First-principles data

| crystal | system | theory | remark | shortest bond from adsorbate F to surface Hf [Å] | shortest bond from adsorbate Hf to surface O [Å] | shortest hydrogen bond (O-H···F, from the surface's H to the acceptor) [Å] | largest change in Hf-F bond length on adsorption [Å] |
|---|---|---|---|---|---|---|---|
| HfF4 adsorbed on OH-terminated amorphous HfO2 (6.7 OH nm⁻²) | molecular adsorbate, areal density 0.84 nm⁻² | r²SCAN+rVV10 | one small patch, and a learned potential made the glass | 2.17 | 2.16 | 1.81 | 0.226 |